Calculated properties

r2SCAN gives GdBiFe₂O₆ (P2₁/m, No. 11) (remark: the magnetic order is undecided) a net magnetic moment μ of 0.0 μB/atom.
r2SCAN predicts that Cu2CdSiSe3S (Cm) has a net magnetic moment μ of 0.0 μB/atom.
r2SCAN gives Na2PbNiO4 (C2/c) a net magnetic moment μ of 0.0 μB/atom.
r2SCAN gives Cd₂Ge₃TeS₅ (Cc, No. 9) a net magnetic moment μ of 0.0 μB/atom.
r2SCAN gives Ni₃CdGaGe (P6̄m2, No. 187) a net magnetic moment μ of 0.0 μB/atom.
r2SCAN+rVV10 gives Re₂AgB₃ (P3̄m1, No. 164) a net magnetic moment μ of 0.0 μB/atom.
r2SCAN+U gives La₂Np₃O₈Se (P3̄m1, No. 164) (remark: the magnetic order is undecided) a net magnetic moment μ of 0.6 μB/atom.
r2SCAN gives Y4Rh3 (I-43d) a net magnetic moment μ of 0.0 μB/atom.
r2SCAN+U predicts that CsCuO (Cmce) has a net magnetic moment μ of 0.0 μB/atom.
PBEsol predicts that Sc2Mg12N3 (P-3m1) has a net magnetic moment μ of 0.0 μB/atom.
r2SCAN predicts that SiB₆ (R3̄m, No. 166) has a net magnetic moment μ of 0.1 μB/atom.
r2SCAN gives HfTa₁₀Nb₃C₇ (P3, No. 143) a net magnetic moment μ of 0.0 μB/atom.
r2SCAN gives PbDyBi₃Si₃O₁₃ (P2₁, No. 4) (remark: 4f moments left out) a net magnetic moment μ of 0.0 μB/atom.
HSEsol predicts that TiPtSi (F4̄3m, No. 216) has a net magnetic moment μ of 0.0 μB/atom.
LDA gives BaMgZnGa₂N₄ (P2/m, No. 10) a net magnetic moment μ of 0.0 μB/atom.
HSEsol gives rock-salt GeSe a net magnetic moment μ of 0.0 μB/atom.
r2SCAN+rVV10 predicts that Be₈SnTe₁₀ (P222₁, No. 17) has a net magnetic moment μ of 0.0 μB/atom.
r2SCAN+rVV10 gives RbInS₂ (C2/c, No. 15) a net magnetic moment μ of 0.0 μB/atom.
r2SCAN gives BaOs₄B₄ (P4₂/n, No. 86) a net magnetic moment μ of 0.0 μB/atom.
r2SCAN predicts that MgCu₂Sn (Fm3̄m, No. 225) has a net magnetic moment μ of 0.0 μB/atom.
r2SCAN+rVV10 gives Cs₃In₆Sb₂As₄ (Immm, No. 71) a net magnetic moment μ of 0.0 μB/atom.
r2SCAN predicts that In₂O₃ (C2/m, No. 12) has a net magnetic moment μ of 0.0 μB/atom.
r2SCAN predicts that KCu₄S₃ (P4/mmm, No. 123) has a net magnetic moment μ of 0.0 μB/atom.
r2SCAN+U predicts that SmBiV₂W₂O₁₂ (Pc, No. 7) (remark: 4f moments left out) has a net magnetic moment μ of 0.2 μB/atom.
r2SCAN+rVV10 predicts that HgSbP (P3m1, No. 156) has a net magnetic moment μ of 0.0 μB/atom.
r2SCAN+U gives Ta2V4O9 (C2/c) a net magnetic moment μ of 0.0 μB/atom.
r2SCAN gives Ti₂FeRu (Fm3̄m, No. 225) a net magnetic moment μ of 0.0 μB/atom.
r2SCANh gives ZnTiMoO₆ (P3, No. 143) a net magnetic moment μ of 0.0 μB/atom.
r2SCAN predicts that CaPd2PtO6 (Cmmm) has a net magnetic moment μ of 0.0 μB/atom.
r2SCAN predicts that Mn₃Co₄As₄ (R3m, No. 160) has a net magnetic moment μ of 0.0 μB/atom.
PBEsol predicts that Mo4N3H (P63/mmc) has a net magnetic moment μ of 0.0 μB/atom.
r2SCAN gives RePtBe₄ (F4̄3m, No. 216) (remark: the magnetic order is undecided) a net magnetic moment μ of 0.1 μB/atom.